At the GGA-PBE level, ReWS4 (Pm, No. 6) shows a density of states within about 0.2 eV of the Fermi energy of 0.447 states/eV per atom.
At the MS2 level, Hf3Zr2N5 (R-3m, No. 166) (at 4 GPa) shows a density of states within about 0.2 eV of the Fermi energy of 0.318 states/eV per atom.
According to DFT-LDA, TaNbCN (R3m, No. 160) (-1.5% biaxial strain in the (11-20) plane) has a density of states within about 0.2 eV of the Fermi energy of 0.303 states/eV per atom, an average electron speed at the Fermi level of 7.881 10⁵ m/s, an E(ε) − E(0) of 10.63 meV atom⁻¹ and an avg. in-plane stress (+ = tension) of -10.42 GPa.
According to optB88-vdW, Sn4SiGe3 (Cm, No. 8) (+1.5% biaxial strain in the (001) plane) has a density of states within about 0.2 eV of the Fermi energy of 0.113 states/eV per atom, an E(ε) − E(0) of 3.644 meV atom⁻¹ and an avg. in-plane stress (+ = tension) of 1.241 GPa.
At the r2SCAN meta-GGA level, Ta2TiVC4 (P2/m, No. 10) (+3% biaxial strain in the (001) plane) shows a density of states within about 0.2 eV of the Fermi energy of 0.408 states/eV per atom.
According to PBE+D3(BJ), CoNiO4 (R-3m, No. 166) (-4.5% uniaxial strain along [11-20]) has a density of states within about 0.2 eV of the Fermi energy of 0.372 states/eV per atom, a spin polarization P close to the Fermi level of -78.21 %, a largest atomic spin magnetic moment of 0.754 μB, an E(ε) − E(0) of 18.66 meV atom⁻¹ and an axial stress under uniaxial loading (tensile positive) of -12.69 GPa.
At the GGA-PBE level, Sr2TiTaO6 (P4/mmm, No. 123) (+4.5% shear strain between [110] and [001]) shows a density of states within about 0.2 eV of the Fermi energy of 0.204 states/eV per atom.
At the GGA-PBE level, CrTiHfN3 (P3m1, No. 156) (-1% biaxial strain in the (0001) plane) shows a density of states within about 0.2 eV of the Fermi energy of 0.382 states/eV per atom, a spin polarization P close to the Fermi level of 3.13 %, a largest atomic spin magnetic moment of 2.218 μB, an E(ε) − E(0) of 3.129 meV atom⁻¹ and an avg. in-plane stress (+ = tension) of -5.057 GPa.
At the r²SCAN+rVV10 level, TiPbS2Se2 (P3m1, No. 156) shows a density of states within about 0.2 eV of the Fermi energy of 0.205 states/eV per atom.
According to GGA-PBEsol, HgMnSSe (P3m1, No. 156) (on the lattice of HgZnSSe) (remark: doubtful) has a density of states within about 0.2 eV of the Fermi energy of 0.153 states/eV per atom and a spin polarization P close to the Fermi level of -17.40 %.
According to GGA-PBEsol, TaNbP2 (Pmm2) (+1% uniaxial strain along [010]) (remark: doubtful) has a density of states within about 0.2 eV of the Fermi energy of 0.099 states/eV per atom.
At the GGA-PBE level, TiNbAl6 (Cmmm) (-0.5% uniaxial strain along [100]) shows a density of states within about 0.2 eV of the Fermi energy of 0.318 states/eV per atom, an E(ε) − E(0) of 0.330 meV atom⁻¹ and an axial stress under uniaxial loading (tensile positive) of -1.425 GPa.
In experiments on Mo (Im-3m), the shear modulus is 125 GPa (polycrystal, 293 K), the Young's modulus is 325 GPa (bcc, 298 K), the C11 is 460 GPa (single crystal, 293 K, ultrasonic) and the C12 is 176 GPa (bcc). According to GGA-PBEsol, Mo has a density of states within about 0.2 eV of the Fermi energy of 0.624 states/eV per atom, an average electron speed at the Fermi level of 7.880 10⁵ m/s, a polycrystalline shear modulus in the Voigt-Reuss-Hill approximation of 125.6 GPa, an isotropic Young's modulus in the Voigt–Reuss–Hill (VRH) scheme of 327.4 GPa, a C11 of 487.2 GPa and a C12 of 171.9 GPa.
According to GGA-PBEsol, Nb2AsP (Imm2, No. 44) (-1% biaxial strain in the (100) plane) (remark: doubtful) has a density of states within about 0.2 eV of the Fermi energy of 0.166 states/eV per atom.
According to GGA-PBEsol, ZrTaCoSi2 (I-4m2, No. 119) (-3% biaxial strain in the (001) plane, other dimensions held) has a density of states within about 0.2 eV of the Fermi energy of 0.750 states/eV per atom, a spin polarization P close to the Fermi level of 3.81 % and a largest atomic spin magnetic moment of 0.998 μB.
At the GGA-PBEsol level, AuLiSe (P4/mmm, No. 123) shows a density of states within about 0.2 eV of the Fermi energy of 0.307 states/eV per atom, an average electron speed at the Fermi level of 6.495 10⁵ m/s, a C11 of 23.43 GPa, a C12 of 30.74 GPa, a C13 of 23.10 GPa and a C33 of 250.1 GPa.
According to GGA-PBE, TcO2 (Fm-3m, No. 225) has a density of states within about 0.2 eV of the Fermi energy of 1.329 states/eV per atom, an average electron speed at the Fermi level of 1.682 10⁵ m/s and an energy relative to the P21/c phase of 336.0 meV atom⁻¹.
According to PBE+D3, Na2Ga2Se3Te (P3m1, No. 156) has a density of states within about 0.2 eV of the Fermi energy of 0.204 states/eV per atom.
According to PW91, IrPtGeSi (Pm, No. 6) has a density of states within about 0.2 eV of the Fermi energy of 0.150 states/eV per atom.
According to GGA-PBEsol, Nb4BCS2 (P-3m1, No. 164) has a density of states within about 0.2 eV of the Fermi energy of 0.410 states/eV per atom.
According to r2SCAN meta-GGA, LaPdGa6 (P4/mmm, No. 123) (-3.6% biaxial strain in the (110) plane) has a density of states within about 0.2 eV of the Fermi energy of 0.258 states/eV per atom.
At the GGA-PBE level, PdAuAgIn (F-43m, No. 216) shows a density of states within about 0.2 eV of the Fermi energy of 0.307 states/eV per atom and an average electron speed at the Fermi level of 12.01 10⁵ m/s.
At the GGA-PBEsol level, Ba2MnFeO6 (P4/mmm, No. 123) (-0.8% uniaxial strain along [100]) shows a density of states within about 0.2 eV of the Fermi energy of 0.338 states/eV per atom, a spin polarization P close to the Fermi level of 58.80 %, an E(ε) − E(0) of 0.527 meV atom⁻¹ and an axial stress under uniaxial loading (tensile positive) of -1.634 GPa.
According to GGA-PBE, CoPdSi2 (P21/m, No. 11) (on the lattice of PtPdSi2) has a density of states within about 0.2 eV of the Fermi energy of 0.418 states/eV per atom.
At the LAK level, PbHgTe2 (R-3m, No. 166) (at 1 GPa) shows a density of states within about 0.2 eV of the Fermi energy of 0.313 states/eV per atom and an average electron speed at the Fermi level of 6.367 10⁵ m/s.
At the r2SCAN meta-GGA level, BaSrPb2O6 (P4/mmm) (remark: doubtful) shows a density of states within about 0.2 eV of the Fermi energy of 0.076 states/eV per atom.
At the r2SCAN meta-GGA level, HfSi2 (Fm-3m, No. 225) shows a density of states within about 0.2 eV of the Fermi energy of 0.795 states/eV per atom, an average electron speed at the Fermi level of 4.570 10⁵ m/s and an energy relative to the Cmcm phase of 849.6 meV atom⁻¹.
According to AM05, Zr3Ag (Pm-3m, No. 221) has a density of states within about 0.2 eV of the Fermi energy of 1.307 states/eV per atom and an average electron speed at the Fermi level of 2.812 10⁵ m/s.
At the PBE+D3(BJ) level, Ag6ZnSi (Pmm2) shows a density of states within about 0.2 eV of the Fermi energy of 0.253 states/eV per atom.
At the SCAN level, Ba2CuSe3 (P-6) shows a density of states within about 0.2 eV of the Fermi energy of 0.994 states/eV per atom.
According to DFT-LDA, Nb4AsP3 (C2) (+4.5% shear strain between [001] and [010]) (remark: doubtful) has a density of states within about 0.2 eV of the Fermi energy of 0.109 states/eV per atom.
At the DFT-LDA level, Mn2Pt3Ni3 (P4mm) shows a density of states within about 0.2 eV of the Fermi energy of 1.142 states/eV per atom, a spin polarization P close to the Fermi level of 24.18 % and a largest atomic spin magnetic moment of 3.305 μB.